Formula; System; Functional; Remark; Result
cubic gallium(III) arsenide; B incorporated on the Ga sublattice complexed with O incorporated on the As sublattice, charge +1, Cs symmetry, local vibrational mode: the 2nd highest of 4; HSE06 at r2SCAN's lattice; the structure may be metastable in r2SCAN; harmonic vibrational frequency (64-site supercell, single k-point) 560 cm^-1
zincite (zinc(II) oxide); Ga incorporated on the Zn sublattice complexed with Na incorporated on the Zn sublattice, charge 0, C1 symmetry, local vibrational mode: the 3rd highest of 3 found about its light atoms, mostly of atoms other than the defect's Na; RPBE at r2SCAN's lattice; "its lab check passed, but had no case like this; the defect has a further local mode, which wasn't calculated; may lie within the host's longitudinal optical band"; harmonic wavenumber 589 cm^-1